{"compound": "Na2CuAs", "space_group": "Cmcm", "method": "r2SCAN", "shear modulus [GPa]": 21, "Young's modulus [GPa]": 53}
{"compound": "Ir2WO6", "space_group": "P-31m", "method": "r2SCAN+U", "shear modulus [GPa]": 107, "Young's modulus [GPa]": 286}
{"compound": "Li2TiWN4", "space_group": "Pc", "method": "r2SCAN", "shear modulus [GPa]": 44.7, "Young's modulus [GPa]": 112}
{"compound": "LiGaTiGeO6", "space_group": "Cm", "method": "r2SCAN", "shear modulus [GPa]": 72, "Young's modulus [GPa]": 189}
{"compound": "BaCaIr4", "space_group": "F-43m", "method": "r2SCAN", "shear modulus [GPa]": 45, "Young's modulus [GPa]": 122}
{"compound": "MnGe2O6", "space_group": "P42/mnm", "method": "r2SCAN", "shear modulus [GPa]": 144, "Young's modulus [GPa]": 364}
{"compound": "Hf3ZrNb2Al2", "space_group": "Pmmm", "method": "r2SCAN", "shear modulus [GPa]": 58, "Young's modulus [GPa]": 151}
{"compound": "MgZn2O3", "space_group": "P3m1", "method": "r2SCAN", "shear modulus [GPa]": 44, "Young's modulus [GPa]": 120}
{"compound": "InS", "space_group": "R-3m", "method": "r2SCAN", "shear modulus [GPa]": 22, "Young's modulus [GPa]": 58}
{"compound": "Ti7Pd9Sb9", "space_group": "C2", "method": "r2SCAN", "shear modulus [GPa]": 39, "Young's modulus [GPa]": 105}
{"compound": "AgBi5Te2", "space_group": "P-3m1", "method": "r2SCAN+rVV10", "shear modulus [GPa]": 17, "Young's modulus [GPa]": 45}
{"compound": "NaTaTe2", "space_group": "P63/mmc", "method": "r2SCAN", "shear modulus [GPa]": 33, "Young's modulus [GPa]": 82}